Computed values

IrP4Rh (Pc, #7) / GW (G₀W₀@r2SCAN) / calculated band gap Eg: 1.12 eV
Co2Hf2Zn, (010) film, about 10 Å thick (on the ordered crystal's own axes), with Cu for the outermost Co / rev-vdW-DF2 / calculated band gap Eg: 0.00 eV